Simulation summary

Calculations on thortveitite-type In2Si2O7 with PET-OMAD-S (machine-learned potential) yield a bulk modulus of 158 GPa. Calculations on LiGa (Fd-3m) with optB86b-vdW yield a bulk modulus of 44 GPa.